Computed values

ωB97M-V/C-PCM//B3LYP-D4 run on the aqueous cleavage of the Si-Ge bond of Si(GeH3)(SiH3)(OH)-GeH3 (a cluster model of SiGe) by HF, 3 further explicit waters, etchant at 1 mol/L, associative path (remark: this method missed its lab check; ωB97M-V's barriers for Ge and SiGe are far above those from measured etch rates) finished: maximum Gibbs energy rise from the reactants or any minimum to a later transition state at 25 °C = 85.8 kJ mol⁻¹, log10 of the Eyring rate constant per bond (s⁻¹) at 25 °C and 1 M etchant = -2.2
r²SCAN+rVV10//rev-vdW-DF2 run on surface dissociation step Hf(NH2)I3* + * → Hf(NH)I3* + H* on Hf/N-terminated HfN(100) (remark: this method puts whole depositions too far uphill) finished: ΔEr (each adsorbed species calculated separately) = -0.50 eV